Calculated properties

Q: What does ωB97M-V//ωB97X-D3(BJ) give for the gas-phase dissociation Zr(vinyl)(NMe2)3⁻ → Zr(NMe2)3⁻ + C2H3 (remark: not checked against measurements; the ion is at best metastable)?
A: The dissociation energy at 0 K is 3.40 eV.